## cadmium gallium oxide (Cd$_2$Ga$_2$O$_5$) (space group No. 160), (11$\bar{2}$0) face
the study of adsorption in HSE06+D4 (starting from r2SCAN's structures) results
remark: at this coverage
H* adsorption energy ΔE$_{ads}$ (hybrid DFT, HSE06+D4): -1.026 eV

## Bi2TiO5 (space group Cmc21)
r²SCAN results
ΔH$_f$: -2.01 eV atom⁻¹